Formula	Symmetry	System	Functional	Remark	Result
AuTa	P4/nmm	-	HSE06	without LO-TO splitting	maximum zone-center phonon frequency (no LO-TO splitting) 146 cm⁻¹
Ca2Rh3Ni	R-3m	+1% uniaxial strain along [1-100]	WC	-	near-Fermi-level density of states (DOS, window half-width ≈ 0.2 eV) 0.918 states/eV per atom
SnHf2Ba3O9	P-3m1	-	PET-OMAD-S (machine-learned potential)	-	arithmetic mean of the Voigt and Reuss shear moduli 96.55 GPa; modulus of elasticity (Hill average) 240.6 GPa; elastic stiffness coefficient c11 283.9 GPa; elastic stiffness coefficient c12 92.22 GPa; elastic stiffness coefficient c13 97.61 GPa; elastic stiffness coefficient c33 278.2 GPa
Ca2AgO6I	R3	+4.5% uniaxial strain along [1-100], other dimensions held	PBEsol	without LO-TO splitting	maximum zone-center phonon frequency (no LO-TO splitting) 645 cm⁻¹
BaMnGa2Ge	P4/mmm	+2.4% biaxial strain in the (100) plane	HSE06	-	near-Fermi-level density of states (DOS, window half-width ≈ 0.2 eV) 0.315 states/eV per atom; strain energy per atom 15.93 meV atom⁻¹; direction-averaged in-plane stress σ_ip (positive for tension) 4.882 GPa
Ni3S	Cmcm	+3% isotropic strain within the (001) plane	r2SCAN	-	near-Fermi-level density of states (DOS, window half-width ≈ 0.2 eV) 0.958 states/eV per atom; strain energy per atom 12.37 meV atom⁻¹; direction-averaged in-plane stress σ_ip (positive for tension) 5.522 GPa
MgSc2HfO6	R3	-	HSE06	-	computed band gap E_g 6.38 eV
PdRhMg4	P4/mmm	-	SCAN+rVV10	-	mean atomic volume 16.9 Å³ per atom